Calculated properties

Compound	Theory	Remark	Result
reaction AlH2(Cp)* → AlH2* + (Cp)* on Al-terminated Al3Ti(110)	harmonic transition-state theory on r2SCAN+rVV10//rev-vdW-DF2	the same calculation in rev-vdW-DF2 missed its lab check on barriers; the saddle is mainly another motion than the bond's breaking	log10(k1/s⁻¹), forward step, T = 200 °C 4.1; log10(k1/s⁻¹), forward step, T = 300 °C 5.7; log10(k1/s⁻¹), forward step, T = 400 °C 6.8; log10(k_rev/s⁻¹) at 300 °C, per site at unit coverages 9.6; log10 of the fraction of gas-phase collisions with the surface that lead to reaction at 300 °C 0.0
reaction (Cp)* → cyclo[CCHCHCHCH]* + H* on Si-terminated TiSi(210) (axes b < c < a)	harmonic transition-state theory on RPBE//rev-vdW-DF2	-	log10(k1/s⁻¹), forward step, T = 200 °C -3.8; log10(k1/s⁻¹), forward step, T = 300 °C -0.9; log10(k1/s⁻¹), forward step, T = 400 °C 1.1; log10(k_rev/s⁻¹) at 300 °C, per site at unit coverages 1.2
dissociation of adsorbed MoO₂(NH)Cl₂ into adsorbed MoO₂(NH)Cl and Cl on Mo/N-terminated β-Mo₂N(001)	harmonic transition-state theory on r2SCAN+rVV10//rev-vdW-DF2	the same calculation in rev-vdW-DF2 missed its lab check on barriers	log10(k1/s⁻¹), forward step, T = 200 °C 12.0; log10(k1/s⁻¹), forward step, T = 300 °C 12.2; log10(k1/s⁻¹), forward step, T = 400 °C 12.3
bond-breaking step that turns adsorbed CHCC into adsorbed CCC plus hydrogen adatom on Al/Co-terminated CoAl(110)	harmonic transition-state theory on r2SCAN+rVV10//rev-vdW-DF2	the same calculation in rev-vdW-DF2 missed its lab check on barriers; the energy of spin polarization is rev-vdW-DF2's; the program warned about an electronic state; the slab's lower magnetic state isn't used	log10(k1/s⁻¹), forward step, T = 200 °C 6.8; log10(k1/s⁻¹), forward step, T = 300 °C 7.9; log10(k1/s⁻¹), forward step, T = 400 °C 8.7; log10(k_rev/s⁻¹) at 300 °C, per site at unit coverages 5.0
breakdown of SiCl₂CH₃ already adsorbed on ruthenium (0001) into CH₃* and SiCl₂*	harmonic transition-state theory on r2SCAN+rVV10//rev-vdW-DF2	the same calculation in rev-vdW-DF2 missed its lab check on barriers	log10(k1/s⁻¹), forward step, T = 200 °C 5.1; log10(k1/s⁻¹), forward step, T = 300 °C 6.4; log10(k1/s⁻¹), forward step, T = 400 °C 7.2; log10(k_rev/s⁻¹) at 300 °C, per site at unit coverages 5.0
MoOBr(ads) → MoBr(ads) + O(ads) on the Mo(111) surface	harmonic transition-state theory on rev-vdW-DF2	this method missed its lab check on barriers	log10(k1/s⁻¹), forward step, T = 200 °C 5.0; log10(k1/s⁻¹), forward step, T = 300 °C 6.4; log10(k1/s⁻¹), forward step, T = 400 °C 7.4; log10(k_rev/s⁻¹) at 300 °C, per site at unit coverages 7.1
reaction Mo(CH3C(CH2)(CH3)N)((CH3)3CN)(N(CH3)2)2* → Mo((CH3)3CN)(N(CH3)2)2* + CH3C(CH2)(CH3)N* on Si-terminated tetragonal MoSi2(112)	harmonic transition-state theory on RPBE//rev-vdW-DF2	the barrier may be far too high, as the path may not begin at the reactant's lowest pose	log10(k1/s⁻¹), forward step, T = 200 °C -9.7; log10(k1/s⁻¹), forward step, T = 300 °C -5.9; log10(k1/s⁻¹), forward step, T = 400 °C -3.2
the reaction Ni(Cp)* + H* → Ni* + CpH* on Al/Ni-terminated NiAl(110)	harmonic transition-state theory on rev-vdW-DF2	this method missed its lab check on barriers; the saddle is only one stage's, and another may be higher; DFT didn't follow the whole path	base-10 logarithm of the per-site forward rate constant in s⁻¹ at 200 °C and unit coverages -15.5; base-10 logarithm of the per-site forward rate constant in s⁻¹ at 300 °C and unit coverages -10.7; base-10 logarithm of the per-site forward rate constant in s⁻¹ at 400 °C and unit coverages -7.3; log10(k_rev/s⁻¹) at 300 °C, per site at unit coverages 5.3
OSiO(a) → SiO(a) + O(a) on the Al-terminated (110) face of Al₃Ta	harmonic transition-state theory on rev-vdW-DF2	this method missed its lab check on barriers; the surface itself rearranges; only an estimate, as no saddle converged	log10(k1/s⁻¹), forward step, T = 200 °C 7.0; log10(k1/s⁻¹), forward step, T = 300 °C 8.2; log10(k1/s⁻¹), forward step, T = 400 °C 9.0; log10(k_rev/s⁻¹) at 300 °C, per site at unit coverages 13.1
the reaction cyclo[C(C)CHCHCHCH]* → cyclo[C(C)CCHCHCH]* + H* on Rh(111)	harmonic transition-state theory on RPBE//rev-vdW-DF2	-	log10(k1/s⁻¹), forward step, T = 200 °C 4.3; log10(k1/s⁻¹), forward step, T = 300 °C 6.0; log10(k1/s⁻¹), forward step, T = 400 °C 7.2; log10(k_rev/s⁻¹) at 300 °C, per site at unit coverages 8.3
Ir(CH₂CHCH₂)₂(ads) → Ir(CH₂CHCH₂)(CH₂CCH₂)(ads) + H(ads) on the Ir(211) surface	harmonic transition-state theory on r2SCAN+rVV10//rev-vdW-DF2	the same calculation in rev-vdW-DF2 missed its lab check on barriers	log10(k1/s⁻¹), forward step, T = 200 °C 8.0; log10(k1/s⁻¹), forward step, T = 300 °C 8.9; log10(k1/s⁻¹), forward step, T = 400 °C 9.6; log10(k_rev/s⁻¹) at 300 °C, per site at unit coverages 3.4
surface reaction SiCl₄* → SiCl₃* + Cl* on the Si-terminated MnP-type RhSi(011) surface (axes b < a < c)	harmonic transition-state theory on rev-vdW-DF2	this method missed its lab check on barriers	log10(k1/s⁻¹), forward step, T = 200 °C 3.3; log10(k1/s⁻¹), forward step, T = 300 °C 4.9; log10(k1/s⁻¹), forward step, T = 400 °C 6.0; log10(k_rev/s⁻¹) at 300 °C, per site at unit coverages -7.1; log10 of the fraction of gas-phase collisions with the surface that lead to reaction at 300 °C -7.4
reaction C6H6* → CHCHCHCHCHCH* on Al-terminated γ-TiAl(110)	harmonic transition-state theory on r2SCAN+rVV10//rev-vdW-DF2	the same calculation in rev-vdW-DF2 missed its lab check on barriers; the slab's lower magnetic state isn't used	log10(k1/s⁻¹), forward step, T = 200 °C -1.4; log10(k1/s⁻¹), forward step, T = 300 °C 0.6; log10(k1/s⁻¹), forward step, T = 400 °C 2.1; log10 of the reverse rate constant in s⁻¹ at 300 °C 3.8; log10 of the fraction of gas-phase collisions with the surface that lead to reaction at 300 °C -10.4
fragmentation of adsorbed W(CH₂)(CH₃) into W(CH₃) and CH₂ adspecies on Si-terminated t-WSi₂(112)	harmonic transition-state theory on RPBE//rev-vdW-DF2	-	log10(k1/s⁻¹), forward step, T = 200 °C 2.2; log10(k1/s⁻¹), forward step, T = 300 °C 4.2; log10(k1/s⁻¹), forward step, T = 400 °C 5.7
CH₃CCH(a) → CH₃CC(a) + H(a) on the Si-terminated (101̄2) face of NbSi₂	harmonic transition-state theory on RPBE//rev-vdW-DF2	-	log10(k1/s⁻¹), forward step, T = 200 °C -0.3; log10(k1/s⁻¹), forward step, T = 300 °C 2.0; log10(k1/s⁻¹), forward step, T = 400 °C 3.6; log10(k_rev/s⁻¹) at 300 °C, per site at unit coverages 1.8; log10 of the fraction of gas-phase collisions with the surface that lead to reaction at 300 °C -0.9
CCHCHCHCHC* → CHCHCHC* + CHC* on Si-terminated Mo₃Si(110)	harmonic transition-state theory on RPBE//rev-vdW-DF2	-	log10(k1/s⁻¹), forward step, T = 200 °C 2.1; log10(k1/s⁻¹), forward step, T = 300 °C 4.2; log10(k1/s⁻¹), forward step, T = 400 °C 5.8; log10(k_rev/s⁻¹) at 300 °C, per site at unit coverages 5.2